According to revTPSS, Ru3Cu4Al3 (space group Pm) (at 5 GPa) has a calculated energy gap of 0.00 eV.
At the GFN1-xTB (tight binding) level, boron nitride (BN) (space group Fmm2) (-1.5% biaxial strain in the (010) plane) shows an E_strain of 14.63 meV atom⁻¹ and a mean in-plane stress (negative in compression) of -17.42 GPa.
At the PBE level, AgPdAl2 (space group Fm-3m) shows a lowest zone-center optical phonon frequency (negative if imaginary) of 99.39 cm⁻¹.
At the HSE06@PBE level, LuAgSe2 (space group P212121) (+2.4% uniaxial strain along [100]) shows a calculated Eg^dir of 2.209 eV.
At the PBE level, Zr2PbSiO8 (space group I-4) (on the lattice of Zr2GeSiO8) shows a ⟨dNN⟩ of 1.871 angstrom and an average Pb-site bond length (4 nearest neighbors) of 2.039 angstrom.
According to HSE06, a sheet of ScSbSe2Te has a calculated Eg^dir of 1.039 eV.
According to LDA, ordered NbAs₀.₅P₀.₅ (space group Imm2) has a calculated energy gap of 0.00 eV.
At the r²SCAN+rVV10 level, Al₂Br₈KRb (space group Cmmm) shows a formation enthalpy of -1.59 eV/atom.